When a (001)-oriented B20 RhGe surface [#198] (4.8 Å thick film) is calculated with DFT (PBEsol), the surface energy γ is 1.31 J/m².
When the (110) surface of HfTiO4 [I41md] (9.4 Å film) is calculated with DFT (PBEsol), the surface energy γ is 1.03 J/m².
When a (100)-oriented beta-Ga₂O₃ surface [#12] (6.1 Å thick film) is calculated with DFT (PBE), the surface energy γ is 0.42 J/m².
When a (112̄0)-oriented rhombohedral MgCd₂Zn₂Te₅ surface [#160] (6.7 Å thick film) is calculated with DFT-LDA (remark: doubtful: it includes the strain energy of another functional's geometry), the surface energy γ is 0.44 J/m².
We ran vdW-DF2 on a (101̄0)-oriented hexagonal MnSb surface [#194] (10.3 Å thick film) (remark: doubtful: it includes the strain energy of another functional's geometry) and found that its surface energy γ is 0.48 J/m².
We ran MACE-MPA-0 (machine-learned potential) on a (110)-oriented rock-salt LuS surface [#225] (9.4 Å thick film) and found that its surface energy γ is 0.87 J/m².
We ran r2SCAN meta-GGA on the (100) surface of Sr2Ca2Bi2O [Imm2] (7.2 Å film) and found that its surface energy γ is 0.83 J/m².
When a (112̄0)-oriented hexagonal Zr₃MoN₄ surface [#187] (7.8 Å thick film) is calculated with MACE-MPA-0 (machine-learned potential), the surface energy γ is 1.79 J/m².